amorphous InGaZnO<sub>4</sub> with a low mass density of 5.53 g cm⁻³, Ga atom (neighbours O at 1.83, 1.85, 1.88 and 1.93 Å; nearest metal Zn at 3.10 Å; 2.61 Å from the defect) at interstitial H (charge 0; as H on metal; nearest metals Zn at 1.7 Å, Zn at 1.8 Å, Ga at 2.6 Å, Ga at 3.3 Å and Zn at 3.3 Å) | LAK on r²SCAN geometries (remark: a learned potential made the glass; the isotropic part lacks core polarization; this form is never the stable one in HSE06) | isotropic ⁶⁹Ga hyperfine coupling -25.9 MHz | principal ⁶⁹Ga hyperfine value (smallest in size) -24.7 MHz | principal ⁶⁹Ga hyperfine value (middle in size) -25.9 MHz | principal ⁶⁹Ga hyperfine value (largest in size) -27.0 MHz
Ga<sub>2</sub>O<sub>3</sub> with an amorphous structure, Ga atom (neighbours O at 1.86, 1.87, 1.88 and 1.88 Å; nearest metal Ga at 3.18 Å; 4.46 Å from the defect) at an O vacancy (charge +1; the missing O was bonded to 3 Ga; nearest metals Ga at 1.7 Å, Ga at 2.0 Å, Ga at 2.8 Å, Ga at 3.1 Å and Ga at 3.4 Å) | LAK on r²SCAN geometries (remark: not checked against measurements; a learned potential made the glass; it may ionize in a larger cell; the isotropic part lacks core polarization; this form is never the stable one in HSE06) | isotropic ⁶⁹Ga hyperfine coupling 116 MHz | principal ⁶⁹Ga hyperfine value (smallest in size) 114 MHz | principal ⁶⁹Ga hyperfine value (middle in size) 114 MHz | principal ⁶⁹Ga hyperfine value (largest in size) 119 MHz